Simulation summary

We ran HSE06 on r2SCAN geometries on the nearest metal to an H on metal at interstitial H (charge -1) in amorphous In-Ga-Zn oxide (In:Ga:Zn = 3:1:2) (remark: such values missed their lab check; a learned potential made the glass; some sites aren't minima in HSE06; some sites include a lasting rearrangement of the glass; most sites probably have a lower form) and found that its mean absolute ⁷¹Ga quadrupolar coupling constant C_Q over 5 sites where that atom is Ga is 18.2 MHz, its smallest absolute ⁷¹Ga NQCC (C_Q) across 5 sites where that atom is Ga is 8.0 MHz, its magnitude of the strongest ⁷¹Ga NMR quadrupolar coupling C_Q among 5 such Ga sites is 28.7 MHz and its 1σ variability of the ⁷¹Ga QCC magnitude (C_Q) among 5 Ga sites is 8.0 MHz.
When the nearest metal to an H on metal at an O vacancy holding one H (charge -1; with two electrons trapped on metals) in a-InGaZnO4 obtained at a quenching rate of 3 K ps⁻¹ is calculated with LAK on r2SCAN geometries (remark: such values missed their lab check; a learned potential made the glass; most sites may ionize in a larger cell; some sites include a lasting rearrangement of the glass; most sites are probably less stable than at charge +1), the mean absolute ⁷¹Ga quadrupolar coupling constant C_Q over 7 sites where that atom is Ga is 22.9 MHz, the smallest absolute ⁷¹Ga NQCC (C_Q) across 7 sites where that atom is Ga is 12.2 MHz, the magnitude of the strongest ⁷¹Ga NMR quadrupolar coupling C_Q among 7 such Ga sites is 31.1 MHz and the 1σ variability of the ⁷¹Ga QCC magnitude (C_Q) among 7 Ga sites is 6.5 MHz.